Relaxed structures from a DFT study of C at the coincidence interface of Cu(111) with Mo(110)

They can include metastable forms and reference structures, such as a clean host or a free molecule. Learned potentials proposed many of the starting structures, and made any amorphous part.

A periodic cell (CCu120Mo64), relaxed in r2SCAN with the first 36 atoms held:
185
Lattice="0 8.7579 0 -12.641 0 0 0 0.8356 21.565" pbc="T T T"
Mo -6.315 2.21 18.606
Mo -3.156 2.21 18.606
Mo -12.635 2.297 18.583
Mo -9.477 2.297 18.583
Mo -7.895 4.444 18.608
Mo -4.735 4.381 18.596
Mo -1.576 4.444 18.608
Mo -11.056 4.502 18.569
Mo -6.315 6.589 18.606
Mo -3.156 6.589 18.606
Mo -12.635 6.676 18.583
Mo -9.477 6.676 18.583
Mo -7.895 8.823 18.608
Mo -4.735 8.76 18.596
Mo -1.576 8.823 18.608
Mo -11.056 8.881 18.569
Cu -12.337 0.943 20.82
Cu -9.775 0.943 20.82
Cu -4.735 1.408 20.832
Cu -11.056 3.079 20.787
Cu -12.337 5.322 20.82
Cu -9.775 5.322 20.82
Cu -4.735 5.787 20.832
Cu -11.056 7.458 20.787
Cu -7.267 1.236 20.907
Cu -2.204 1.236 20.907
Cu -8.517 3.266 20.888
Cu -0.954 3.266 20.888
Cu -6.01 3.55 20.863
Cu -3.46 3.55 20.863
Cu -7.267 5.615 20.907
Cu -2.204 5.615 20.907
Cu -8.517 7.645 20.888
Cu -0.954 7.645 20.888
Cu -6.01 7.929 20.863
Cu -3.46 7.929 20.863
Cu -12.322 1.744 1.34
Cu -9.783 1.744 1.343
Cu -11.053 3.919 1.325
Cu -12.322 6.122 1.341
Cu -9.783 6.123 1.343
Cu -11.052 8.297 1.325
Cu -7.236 1.845 1.399
Cu -2.23 1.845 1.398
Cu -4.734 1.897 1.385
Cu -8.506 3.98 1.374
Cu -0.957 3.978 1.372
Cu -5.979 4.073 1.396
Cu -3.487 4.072 1.397
Cu -7.235 6.225 1.399
Cu -2.229 6.223 1.398
Cu -4.732 6.275 1.386
Cu -8.508 8.358 1.375
Cu -0.957 8.358 1.371
Cu -5.98 8.452 1.396
Cu -3.487 8.452 1.396
Cu -11.05 1.057 3.392
Cu -8.519 1.085 3.424
Cu -0.942 1.083 3.421
Cu -12.314 3.253 3.401
Cu -9.784 3.257 3.4
Cu -7.248 3.298 3.449
Cu -11.049 5.436 3.396
Cu -8.517 5.465 3.425
Cu -0.941 5.458 3.425
Cu -12.314 7.63 3.399
Cu -9.787 7.634 3.404
Cu -2.209 7.673 3.447
Cu -5.988 1.121 3.464
Cu -3.474 1.122 3.463
Cu -4.728 3.314 3.471
Cu -2.209 3.296 3.453
Cu -5.984 5.5 3.465
Cu -3.47 5.498 3.468
Cu -7.25 7.675 3.451
Cu -4.729 7.692 3.466
Cu -12.301 0.336 5.459
Cu -9.789 0.34 5.47
Cu -7.262 0.377 5.507
Cu -4.728 0.401 5.527
Cu -2.192 0.376 5.496
Cu -11.039 2.526 5.458
Cu -8.522 2.546 5.481
Cu -0.921 2.542 5.479
Cu -5.989 2.584 5.526
Cu -3.454 2.581 5.532
Cu -12.298 4.715 5.467
Cu -9.784 4.721 5.469
Cu -7.253 4.758 5.504
Cu -4.717 4.778 5.538
Cu -2.186 4.753 5.513
Cu -11.046 6.902 5.467
Cu -8.526 6.924 5.485
Cu -0.923 6.918 5.475
Cu -5.989 6.962 5.527
Cu -3.458 6.962 5.523
Cu -12.271 1.77 7.522
Cu -9.779 1.77 7.537
Cu -11.029 3.945 7.545
Cu -8.526 3.997 7.534
Cu -0.898 3.989 7.544
Cu -12.292 6.138 7.54
Cu -9.793 6.147 7.546
Cu -11.039 8.324 7.55
Cu -8.54 8.372 7.545
Cu -0.904 8.364 7.519
Cu -2.168 1.849 7.562
Cu -7.263 1.858 7.56
Cu -4.726 1.915 7.594
Cu -5.986 4.09 7.581
Cu -3.443 4.08 7.596
Cu -7.269 6.236 7.558
Cu -2.182 6.233 7.558
Cu -4.723 6.293 7.598
Cu -6.005 8.468 7.58
Cu -3.47 8.474 7.567
Cu -0.863 1.058 9.544
Cu -8.475 1.058 9.609
Cu -12.291 3.139 9.632
Cu -9.732 3.141 9.634
Cu -7.232 3.39 9.612
Cu -2.162 3.388 9.629
Cu -8.504 5.428 9.602
Cu -0.948 5.449 9.609
Cu -12.281 7.491 9.624
Cu -7.258 7.761 9.619
Cu -2.24 7.772 9.552
Cu -10.981 0.914 9.656
Cu -5.983 1.322 9.68
Cu -3.464 1.348 9.657
Cu -4.71 3.569 9.705
Cu -11.038 5.269 9.674
Cu -6.006 5.689 9.662
Cu -3.457 5.7 9.67
Cu -9.754 7.506 9.656
Cu -4.758 7.926 9.686
C -1.571 8.813 11.161
Mo -4.77 2.216 11.95
Mo -1.568 2.172 11.91
Mo -11.005 2.338 11.905
Mo -7.891 2.252 11.904
Mo -6.319 4.391 11.931
Mo -3.136 4.382 11.908
Mo -12.633 4.473 11.887
Mo -9.45 4.466 11.914
Mo -4.763 6.521 11.931
Mo -11 6.641 11.924
Mo -7.879 6.605 11.905
Mo -1.559 6.688 11.908
Mo -9.414 8.841 11.92
Mo -6.355 8.774 11.939
Mo -12.346 8.851 11.931
Mo -3.423 8.761 11.959
Mo -3.153 2.209 14.131
Mo -12.628 2.26 14.113
Mo -9.465 2.275 14.14
Mo -1.57 4.433 14.109
Mo -11.059 4.466 14.129
Mo -9.463 6.639 14.144
Mo -3.152 6.604 14.129
Mo -12.629 6.656 14.114
Mo -7.892 8.812 14.15
Mo -6.318 2.229 14.157
Mo -7.891 4.433 14.151
Mo -4.723 4.401 14.151
Mo -6.316 6.592 14.154
Mo -11.012 8.845 14.175
Mo -4.772 8.78 14.199
Mo -1.572 8.812 14.165
Mo -4.729 2.221 16.396
Mo -11.057 2.29 16.373
Mo -7.893 2.251 16.391
Mo -1.572 2.256 16.373
Mo -6.308 4.415 16.39
Mo -3.145 4.414 16.377
Mo -12.636 4.463 16.361
Mo -9.472 4.463 16.376
Mo -7.889 6.627 16.391
Mo -4.728 6.587 16.395
Mo -1.57 6.623 16.372
Mo -11.053 6.656 16.375
Mo -12.637 8.841 16.369
Mo -9.47 8.843 16.383
Mo -6.312 8.794 16.398
Mo -3.146 8.793 16.386

A periodic cell (CCu120Mo64), relaxed in r2SCAN with the first 36 atoms held:
185
Lattice="0 8.7579 0 -12.641 0 0 0 0.8356 21.565" pbc="T T T"
Mo -6.315 2.21 18.606
Mo -3.156 2.21 18.606
Mo -12.635 2.297 18.583
Mo -9.477 2.297 18.583
Mo -7.895 4.444 18.608
Mo -4.735 4.381 18.596
Mo -1.576 4.444 18.608
Mo -11.056 4.502 18.569
Mo -6.315 6.589 18.606
Mo -3.156 6.589 18.606
Mo -12.635 6.676 18.583
Mo -9.477 6.676 18.583
Mo -7.895 8.823 18.608
Mo -4.735 8.76 18.596
Mo -1.576 8.823 18.608
Mo -11.056 8.881 18.569
Cu -12.337 0.943 20.82
Cu -9.775 0.943 20.82
Cu -4.735 1.408 20.832
Cu -11.056 3.079 20.787
Cu -12.337 5.322 20.82
Cu -9.775 5.322 20.82
Cu -4.735 5.787 20.832
Cu -11.056 7.458 20.787
Cu -7.267 1.236 20.907
Cu -2.204 1.236 20.907
Cu -8.517 3.266 20.888
Cu -0.954 3.266 20.888
Cu -6.01 3.55 20.863
Cu -3.46 3.55 20.863
Cu -7.267 5.615 20.907
Cu -2.204 5.615 20.907
Cu -8.517 7.645 20.888
Cu -0.954 7.645 20.888
Cu -6.01 7.929 20.863
Cu -3.46 7.929 20.863
Cu -12.342 1.739 1.342
Cu -9.802 1.736 1.34
Cu -11.072 3.912 1.323
Cu -12.342 6.118 1.34
Cu -9.803 6.117 1.338
Cu -11.072 8.292 1.323
Cu -7.254 1.836 1.394
Cu -2.249 1.841 1.396
Cu -4.753 1.89 1.384
Cu -8.527 3.971 1.368
Cu -0.975 3.974 1.374
Cu -5.997 4.066 1.392
Cu -3.504 4.069 1.393
Cu -7.254 6.217 1.395
Cu -2.246 6.22 1.396
Cu -4.75 6.271 1.383
Cu -8.526 8.35 1.37
Cu -5.997 8.444 1.395
Cu -3.505 8.447 1.394
Cu -0.978 8.355 1.371
Cu -11.089 1.047 3.396
Cu -8.555 1.067 3.416
Cu -0.98 1.078 3.424
Cu -12.351 3.246 3.405
Cu -9.825 3.241 3.392
Cu -7.285 3.283 3.435
Cu -11.091 5.428 3.389
Cu -8.556 5.451 3.408
Cu -0.977 5.455 3.427
Cu -12.357 7.628 3.397
Cu -9.825 7.623 3.394
Cu -7.284 7.661 3.444
Cu -6.023 1.106 3.459
Cu -3.509 1.111 3.462
Cu -4.763 3.304 3.46
Cu -2.244 3.287 3.45
Cu -6.018 5.49 3.453
Cu -3.503 5.492 3.46
Cu -4.763 7.683 3.468
Cu -2.246 7.666 3.452
Cu -9.849 4.703 5.443
Cu -12.366 0.333 5.471
Cu -9.847 0.322 5.464
Cu -7.312 0.352 5.498
Cu -4.779 0.386 5.532
Cu -2.246 0.362 5.504
Cu -11.101 2.512 5.469
Cu -8.579 2.522 5.458
Cu -0.976 2.533 5.486
Cu -6.039 2.567 5.504
Cu -3.508 2.568 5.522
Cu -12.357 4.708 5.477
Cu -7.308 4.742 5.476
Cu -2.238 4.741 5.505
Cu -4.765 4.768 5.514
Cu -11.116 6.897 5.451
Cu -8.582 6.905 5.463
Cu -6.039 6.943 5.521
Cu -3.512 6.946 5.531
Cu -0.981 6.911 5.485
Cu -9.865 1.752 7.529
Cu -7.325 1.825 7.522
Cu -8.613 3.977 7.477
Cu -6.036 4.081 7.53
Cu -9.903 6.149 7.488
Cu -7.338 6.222 7.536
Cu -11.134 8.318 7.543
Cu -0.988 8.345 7.546
Cu -8.615 8.352 7.526
Cu -12.369 1.75 7.558
Cu -2.242 1.823 7.556
Cu -4.792 1.897 7.588
Cu -11.118 3.932 7.556
Cu -0.977 3.966 7.555
Cu -3.509 4.062 7.575
Cu -12.383 6.129 7.558
Cu -2.25 6.204 7.563
Cu -4.799 6.265 7.607
Cu -6.063 8.439 7.58
Cu -3.528 8.439 7.58
Cu -7.283 3.336 9.467
Cu -8.702 5.484 9.464
Cu -1.034 0.983 9.625
Cu -8.577 1.082 9.573
Cu -3.53 1.246 9.641
Cu -9.87 3.129 9.616
Cu -2.285 3.309 9.614
Cu -1.06 5.365 9.64
Cu -9.881 7.547 9.61
Cu -2.297 7.693 9.608
Cu -7.349 7.796 9.618
Cu -11.124 0.892 9.676
Cu -6.045 1.291 9.665
Cu -12.419 3.083 9.68
Cu -4.769 3.517 9.679
Cu -11.177 5.265 9.676
Cu -3.555 5.643 9.659
Cu -6.105 5.691 9.693
Cu -12.429 7.472 9.669
Cu -4.813 7.887 9.701
C -7.781 4.564 10.877
Mo -4.677 2.169 11.935
Mo -1.538 2.241 11.908
Mo -11.038 2.298 11.919
Mo -7.858 2.259 11.873
Mo -3.101 4.395 11.929
Mo -12.602 4.478 11.93
Mo -7.87 6.596 11.907
Mo -1.529 6.644 11.91
Mo -11.028 6.684 11.914
Mo -6.291 8.76 11.92
Mo -3.111 8.777 11.917
Mo -12.596 8.857 11.917
Mo -9.428 8.854 11.878
Mo -6.145 4.376 12.025
Mo -9.533 4.457 11.966
Mo -4.669 6.566 11.954
Mo -6.287 2.217 14.142
Mo -3.122 2.218 14.148
Mo -12.613 2.265 14.138
Mo -9.448 2.267 14.124
Mo -1.547 4.438 14.137
Mo -9.452 6.647 14.127
Mo -6.286 6.593 14.147
Mo -3.122 6.611 14.149
Mo -12.613 6.656 14.135
Mo -11.023 8.848 14.125
Mo -7.87 8.814 14.117
Mo -4.715 8.781 14.145
Mo -1.549 8.819 14.142
Mo -7.87 4.43 14.188
Mo -4.668 4.402 14.206
Mo -11.058 4.468 14.169
Mo -7.877 2.243 16.38
Mo -4.718 2.206 16.397
Mo -11.038 2.277 16.374
Mo -1.557 2.253 16.386
Mo -6.294 4.412 16.397
Mo -3.136 4.419 16.39
Mo -12.615 4.466 16.374
Mo -9.459 4.463 16.379
Mo -7.877 6.635 16.38
Mo -4.715 6.604 16.398
Mo -1.555 6.633 16.384
Mo -11.035 6.671 16.375
Mo -12.616 8.844 16.372
Mo -9.453 8.843 16.367
Mo -6.3 8.793 16.38
Mo -3.138 8.798 16.386

A periodic cell (CCu119Mo64), relaxed in r2SCAN with the first 36 atoms held:
184
Lattice="0 8.7579 0 -12.641 0 0 0 0.8356 21.565" pbc="T T T"
Mo -6.315 2.21 18.606
Mo -3.156 2.21 18.606
Mo -12.635 2.297 18.583
Mo -9.477 2.297 18.583
Mo -7.895 4.444 18.608
Mo -4.735 4.381 18.596
Mo -1.576 4.444 18.608
Mo -11.056 4.502 18.569
Mo -6.315 6.589 18.606
Mo -3.156 6.589 18.606
Mo -12.635 6.676 18.583
Mo -9.477 6.676 18.583
Mo -7.895 8.823 18.608
Mo -4.735 8.76 18.596
Mo -1.576 8.823 18.608
Mo -11.056 8.881 18.569
Cu -12.337 0.943 20.82
Cu -9.775 0.943 20.82
Cu -4.735 1.408 20.832
Cu -11.056 3.079 20.787
Cu -12.337 5.322 20.82
Cu -9.775 5.322 20.82
Cu -4.735 5.787 20.832
Cu -11.056 7.458 20.787
Cu -7.267 1.236 20.907
Cu -2.204 1.236 20.907
Cu -8.517 3.266 20.888
Cu -0.954 3.266 20.888
Cu -6.01 3.55 20.863
Cu -3.46 3.55 20.863
Cu -7.267 5.615 20.907
Cu -2.204 5.615 20.907
Cu -8.517 7.645 20.888
Cu -0.954 7.645 20.888
Cu -6.01 7.929 20.863
Cu -3.46 7.929 20.863
Cu -12.324 1.723 1.345
Cu -9.787 1.723 1.346
Cu -11.056 3.899 1.33
Cu -12.324 6.102 1.349
Cu -9.787 6.101 1.35
Cu -11.055 8.276 1.333
Cu -7.241 1.822 1.4
Cu -2.229 1.823 1.4
Cu -4.736 1.871 1.383
Cu -8.512 3.957 1.379
Cu -5.984 4.048 1.396
Cu -3.488 4.048 1.395
Cu -0.959 3.958 1.377
Cu -7.242 6.2 1.4
Cu -4.737 6.249 1.383
Cu -2.23 6.2 1.399
Cu -8.513 8.336 1.375
Cu -0.957 8.336 1.375
Cu -5.984 8.428 1.394
Cu -3.488 8.428 1.395
Cu -11.056 1.022 3.406
Cu -8.53 1.043 3.429
Cu -0.94 1.042 3.43
Cu -12.316 3.217 3.414
Cu -9.795 3.217 3.414
Cu -11.057 5.398 3.414
Cu -8.528 5.423 3.433
Cu -0.943 5.422 3.434
Cu -12.318 7.594 3.416
Cu -9.794 7.595 3.415
Cu -7.262 7.633 3.449
Cu -2.207 7.633 3.45
Cu -5.994 1.075 3.46
Cu -3.474 1.075 3.461
Cu -7.26 3.253 3.453
Cu -4.734 3.268 3.461
Cu -2.21 3.252 3.454
Cu -5.995 5.454 3.46
Cu -3.475 5.454 3.461
Cu -4.734 7.646 3.455
Cu -12.305 0.284 5.489
Cu -9.801 0.284 5.488
Cu -7.274 0.316 5.504
Cu -4.73 0.329 5.511
Cu -2.187 0.317 5.504
Cu -11.053 2.47 5.491
Cu -8.54 2.486 5.493
Cu -5.999 2.519 5.514
Cu -3.461 2.519 5.515
Cu -0.923 2.486 5.493
Cu -12.31 4.661 5.497
Cu -9.797 4.661 5.496
Cu -7.27 4.692 5.506
Cu -4.731 4.715 5.518
Cu -2.193 4.693 5.506
Cu -11.053 6.846 5.493
Cu -8.538 6.862 5.497
Cu -6.003 6.901 5.509
Cu -3.458 6.9 5.508
Cu -0.927 6.863 5.498
Cu -12.302 1.693 7.576
Cu -9.801 1.694 7.571
Cu -7.269 1.785 7.552
Cu -4.731 1.826 7.555
Cu -2.192 1.781 7.555
Cu -11.053 3.869 7.595
Cu -8.537 3.917 7.563
Cu -0.927 3.915 7.569
Cu -5.986 3.99 7.568
Cu -3.479 3.987 7.569
Cu -12.302 6.069 7.581
Cu -9.803 6.07 7.577
Cu -7.273 6.15 7.557
Cu -2.189 6.146 7.559
Cu -4.731 6.214 7.554
Cu -11.051 8.246 7.585
Cu -8.545 8.298 7.551
Cu -0.916 8.296 7.555
Cu -6.005 8.387 7.557
Cu -3.456 8.383 7.557
Cu -8.47 0.968 9.618
Cu -0.994 0.956 9.626
Cu -5.978 1.226 9.605
Cu -3.484 1.213 9.601
Cu -7.213 3.288 9.607
Cu -2.257 3.276 9.609
Cu -8.481 5.345 9.63
Cu -0.982 5.332 9.638
Cu -3.471 5.546 9.591
Cu -5.988 5.551 9.595
Cu -2.231 7.642 9.607
Cu -7.229 7.654 9.606
Cu -11.05 0.827 9.701
Cu -12.355 3.045 9.692
Cu -9.75 3.052 9.684
Cu -11.05 5.199 9.717
Cu -12.348 7.429 9.68
Cu -9.753 7.437 9.674
Cu -4.73 7.85 9.656
C -4.724 4.58 10.769
Mo -4.718 2.264 11.817
Mo -7.897 2.244 11.905
Mo -11.038 2.282 11.931
Mo -1.539 2.251 11.908
Mo -12.61 4.469 11.934
Mo -9.469 4.463 11.929
Mo -7.904 6.628 11.912
Mo -4.719 6.598 11.935
Mo -1.533 6.634 11.915
Mo -11.04 6.678 11.93
Mo -9.472 8.847 11.915
Mo -6.292 8.796 11.887
Mo -3.146 8.803 11.888
Mo -12.607 8.852 11.917
Mo -6.358 4.407 11.976
Mo -3.085 4.413 11.977
Mo -6.302 2.237 14.117
Mo -3.151 2.239 14.117
Mo -12.627 2.267 14.141
Mo -9.466 2.266 14.142
Mo -11.047 4.467 14.136
Mo -6.31 6.618 14.136
Mo -3.141 6.62 14.138
Mo -12.626 6.659 14.138
Mo -9.466 6.655 14.137
Mo -11.046 8.849 14.141
Mo -7.878 8.824 14.127
Mo -4.726 8.812 14.106
Mo -1.574 8.826 14.125
Mo -7.912 4.445 14.173
Mo -4.726 4.416 14.179
Mo -1.542 4.447 14.174
Mo -7.885 2.248 16.386
Mo -4.727 2.221 16.375
Mo -1.571 2.249 16.387
Mo -11.048 2.287 16.373
Mo -6.311 4.422 16.389
Mo -3.145 4.422 16.391
Mo -12.633 4.468 16.374
Mo -9.462 4.466 16.375
Mo -7.885 6.642 16.388
Mo -4.728 6.611 16.377
Mo -1.57 6.644 16.388
Mo -11.048 6.666 16.37
Mo -12.633 8.847 16.372
Mo -9.463 8.845 16.372
Mo -6.303 8.805 16.374
Mo -3.151 8.806 16.374

A periodic cell (CCu120Mo64), relaxed in r2SCAN with the first 36 atoms held:
185
Lattice="0 8.7579 0 -12.641 0 0 0 0.8356 21.565" pbc="T T T"
Mo -6.315 2.21 18.606
Mo -3.156 2.21 18.606
Mo -12.635 2.297 18.583
Mo -9.477 2.297 18.583
Mo -7.895 4.444 18.608
Mo -4.735 4.381 18.596
Mo -1.576 4.444 18.608
Mo -11.056 4.502 18.569
Mo -6.315 6.589 18.606
Mo -3.156 6.589 18.606
Mo -12.635 6.676 18.583
Mo -9.477 6.676 18.583
Mo -7.895 8.823 18.608
Mo -4.735 8.76 18.596
Mo -1.576 8.823 18.608
Mo -11.056 8.881 18.569
Cu -12.337 0.943 20.82
Cu -9.775 0.943 20.82
Cu -4.735 1.408 20.832
Cu -11.056 3.079 20.787
Cu -12.337 5.322 20.82
Cu -9.775 5.322 20.82
Cu -4.735 5.787 20.832
Cu -11.056 7.458 20.787
Cu -7.267 1.236 20.907
Cu -2.204 1.236 20.907
Cu -8.517 3.266 20.888
Cu -0.954 3.266 20.888
Cu -6.01 3.55 20.863
Cu -3.46 3.55 20.863
Cu -7.267 5.615 20.907
Cu -2.204 5.615 20.907
Cu -8.517 7.645 20.888
Cu -0.954 7.645 20.888
Cu -6.01 7.929 20.863
Cu -3.46 7.929 20.863
Cu -12.328 1.743 1.342
Cu -9.788 1.741 1.343
Cu -11.058 3.916 1.325
Cu -12.327 6.122 1.341
Cu -9.788 6.121 1.341
Cu -11.058 8.296 1.325
Cu -7.241 1.842 1.397
Cu -2.235 1.844 1.398
Cu -4.739 1.894 1.386
Cu -8.512 3.976 1.372
Cu -0.962 3.978 1.374
Cu -5.984 4.071 1.395
Cu -3.491 4.071 1.395
Cu -7.24 6.222 1.398
Cu -2.233 6.222 1.398
Cu -4.737 6.274 1.385
Cu -8.512 8.355 1.373
Cu -5.984 8.449 1.397
Cu -0.964 8.357 1.372
Cu -3.492 8.45 1.396
Cu -11.061 1.054 3.396
Cu -8.527 1.077 3.422
Cu -0.952 1.081 3.425
Cu -9.797 3.249 3.398
Cu -12.323 3.251 3.405
Cu -7.259 3.291 3.444
Cu -11.061 5.433 3.392
Cu -8.527 5.46 3.418
Cu -0.949 5.46 3.425
Cu -12.326 7.632 3.4
Cu -9.796 7.63 3.4
Cu -2.219 7.672 3.45
Cu -5.998 1.115 3.466
Cu -3.484 1.117 3.465
Cu -4.738 3.31 3.465
Cu -2.218 3.292 3.452
Cu -5.993 5.498 3.46
Cu -3.479 5.497 3.463
Cu -7.259 7.671 3.451
Cu -4.739 7.69 3.47
Cu -12.32 0.338 5.47
Cu -9.805 0.332 5.468
Cu -7.274 0.368 5.512
Cu -4.742 0.396 5.537
Cu -2.207 0.375 5.503
Cu -11.058 2.519 5.469
Cu -8.538 2.534 5.473
Cu -0.935 2.542 5.485
Cu -6.002 2.578 5.52
Cu -3.47 2.579 5.526
Cu -12.314 4.715 5.471
Cu -9.802 4.711 5.458
Cu -7.269 4.75 5.495
Cu -4.73 4.776 5.525
Cu -2.198 4.752 5.505
Cu -11.065 6.901 5.459
Cu -8.541 6.916 5.478
Cu -0.939 6.921 5.481
Cu -6.004 6.955 5.53
Cu -3.47 6.959 5.525
Cu -12.308 1.762 7.549
Cu -9.808 1.755 7.538
Cu -8.556 3.981 7.513
Cu -0.919 3.987 7.547
Cu -12.321 6.143 7.544
Cu -9.83 6.144 7.52
Cu -11.071 8.319 7.546
Cu -8.561 8.363 7.541
Cu -0.933 8.367 7.538
Cu -7.276 1.848 7.552
Cu -2.19 1.848 7.558
Cu -4.738 1.909 7.596
Cu -11.061 3.94 7.552
Cu -5.989 4.091 7.56
Cu -3.455 4.082 7.578
Cu -7.291 6.225 7.558
Cu -2.197 6.229 7.561
Cu -4.734 6.288 7.593
Cu -6.018 8.454 7.592
Cu -3.474 8.462 7.58
Cu -7.215 3.387 9.54
Cu -8.597 5.437 9.537
Cu -0.959 1.032 9.609
Cu -8.509 1.071 9.602
Cu -9.819 3.111 9.622
Cu -2.204 3.365 9.616
Cu -0.989 5.42 9.616
Cu -12.37 7.507 9.645
Cu -9.808 7.517 9.628
Cu -7.294 7.77 9.629
Cu -2.23 7.752 9.611
Cu -11.061 0.886 9.674
Cu -5.998 1.316 9.669
Cu -3.453 1.296 9.656
Cu -12.35 3.116 9.664
Cu -4.699 3.539 9.681
Cu -11.118 5.284 9.662
Cu -5.996 5.723 9.658
Cu -3.478 5.687 9.674
Cu -4.746 7.939 9.702
C -7.868 4.433 11.131
Mo -4.679 2.146 11.93
Mo -1.559 2.233 11.907
Mo -11.08 2.265 11.923
Mo -7.884 2.303 11.902
Mo -3.087 4.397 11.936
Mo -9.721 4.466 11.939
Mo -0.019 4.469 11.923
Mo -7.874 6.545 11.909
Mo -4.673 6.593 11.947
Mo -1.55 6.637 11.907
Mo -11.07 6.713 11.907
Mo -12.627 8.85 11.918
Mo -9.448 8.85 11.884
Mo -6.307 8.76 11.909
Mo -3.124 8.773 11.93
Mo -6.026 4.383 11.958
Mo -6.301 2.226 14.126
Mo -12.632 2.261 14.143
Mo -9.466 2.275 14.117
Mo -1.565 4.435 14.149
Mo -9.467 6.639 14.116
Mo -6.301 6.588 14.131
Mo -12.63 6.654 14.14
Mo -11.036 8.846 14.13
Mo -7.885 8.811 14.109
Mo -4.732 8.779 14.147
Mo -3.138 2.215 14.154
Mo -7.886 4.432 14.168
Mo -4.684 4.402 14.197
Mo -11.085 4.467 14.178
Mo -3.136 6.609 14.157
Mo -1.564 8.815 14.151
Mo -7.887 2.243 16.372
Mo -4.731 2.208 16.393
Mo -11.046 2.277 16.376
Mo -1.568 2.251 16.392
Mo -6.31 4.414 16.386
Mo -3.145 4.416 16.398
Mo -12.627 4.465 16.382
Mo -9.461 4.462 16.371
Mo -7.886 6.635 16.373
Mo -4.728 6.601 16.396
Mo -1.565 6.632 16.391
Mo -11.042 6.669 16.375
Mo -12.625 8.843 16.375
Mo -9.461 8.841 16.363
Mo -6.311 8.793 16.375
Mo -3.149 8.796 16.391
